DFT results

With r2SCAN shifted to the HSE06 gap + SOC, we obtain for BaPbBr4 (P4/mmm) a refractive index at 589 nm (across c) of 2.17 and a refractive index at 589 nm (along c) of 2.15.
Calculations on Cd₂CP₂O₆Cl₂·5H₂O (P1̄, #2) with r2SCAN+rVV10 shifted to the HSE06 gap yield a refractive index at 589 nm (nearly perpendicular to the ac plane) of 1.62, a refractive index at 589 nm (nearly perpendicular to the ab plane) of 1.66 and a refractive index at 589 nm (along a) of 1.70.